Calculated properties

[rev-vdW-DF2] 2H-tungsten ditelluride in P6_3/mmc, biaxially strained by -0.75% in the (0001) plane: electron effective mass = 0.40 m_0
[DFT-PBEsol] Cs4BaBr6 in R-3c, ε_[11-20] = +3.6%, uniaxial: electron effective mass = 0.35 m_0
[DFT-PBEsol] B2NP in P-3m1: electronic DOS in a window of about ±0.2 eV centered on the Fermi energy = 0.097 states/eV per atom
[DFT-PBE] RbAuC2N2 in R-3, biaxially strained by +0.8% in the (0001) plane: length of lattice vector a = 8.082 Å, c lattice constant = 26.31 Å, volumetric mass density = 3.359 g/cm3, mean distance to the closest neighbouring atom = 1.624 Å, shortest Rb nearest-neighbour distance = 3.059 Å, distance from rubidium to the furthest atom in its first coordination sphere = 3.124 Å
[DFT-r2SCAN] AgCu2Sn in Amm2, (100)-plane biaxial strain: +2%, cell clamped out of plane: electronic DOS in a window of about ±0.2 eV centered on the Fermi energy = 0.254 states/eV per atom
[DFT-PBE] Sr2PH in P3m1 (remark: doubtful): reciprocal of the direction-averaged inverse hole effective mass = 4.535 m_0
[DFT (LDA)] Ga3PAsSb in P3m1, lattice fixed to that of Al3PAsSb: electronic DOS in a window of about ±0.2 eV centered on the Fermi energy = 0.033 states/eV per atom
[DFT-PBE] LaOBiS2, two-dimensional crystal, under an in-plane biaxial strain of -1.6%: VBM depth below vacuum = 5.19 eV
[DFT-PBEsol] ordered Al0.5Ga1.5O3 in Cm (remark: doubtful): reciprocal of the direction-averaged inverse hole effective mass = 3.261 m_0
[MACE-MPA-0 (machine-learned potential)] Ni2AuAg in P2/m: average volume per atom = 14.6 Å³/atom
[LDA (VWN)] Ti2HfCN2 in Imm2, -1% uniaxial strain along [100]: electronic DOS in a window of about ±0.2 eV centered on the Fermi energy = 0.359 states/eV per atom
[PBE+D3] BeCd2ZnSe4 in Pm, -0.75% biaxial strain in the (100) plane: reciprocal of the direction-averaged inverse hole effective mass = 0.278 m_0
[DFT-PBE] YGe2TaO6 in Fm-3m, lattice fixed to that of ScGe2TaO6: theoretical band-gap energy = 1.57 eV
[DFT-PBE] ordered Sn0.25Si0.75O2 in C2/m, uniaxially strained by +2% along [010], zero transverse strain: mean distance to the closest neighbouring atom = 1.836 Å, shortest Sn nearest-neighbour distance = 2.039 Å, distance from tin to the furthest atom in its first coordination sphere = 2.071 Å
[DFT-PBEsol] wurtzite beryllium telluride: frequency of the lowest Γ-point optical mode (negative values denote imaginary frequencies) = 65.55 cm-1, average ε_∞ = 7.493; vs observed: BeTe (zinc blende, F-43m): electronic permittivity 7 (298 K, infrared reflection)
[revPBE] VAlO3 in R32, ε_[11-20] = +1%, uniaxial: theoretical band-gap energy = 0.00 eV